Computed values

a shorted capacitor of wurtzite Al0.86B0.14N (0001) between Pt(111) electrodes, 8 cation planes thick, ordered alloy with zigzag chains of the rarer cation, fcc Pt strained to fit the film, abrupt single-domain model / r2SCAN+rVV10 (remark: this method missed its lab check; an electrode reconstructed; includes any change in the interface's bonding) / electron barrier change ΔΦ$_n$ upon polarization switching (away from the electrode minus toward it): 0.05 eV / effective screening length λ$_{eff}$: 0.001 Å
wurtzite-phase Al$_{0.67}$Sc$_{0.33}$N(0001) layer between two molybdenum (110) contacts held at the same potential, 8 cation planes thick, ordered alloy with zigzag chains of the rarer cation, bcc Mo strained to fit the film, abrupt single-domain model, with Hf in place of all the outermost cations at its top interface, at the bottom electrode / PBEsol on r2SCAN+rVV10 geometries (remark: the same calculation in r2SCAN+rVV10 missed its lab check; includes any change in the interface's bonding) / electron barrier change ΔΦ$_n$ upon polarization switching (away from the electrode minus toward it): -0.51 eV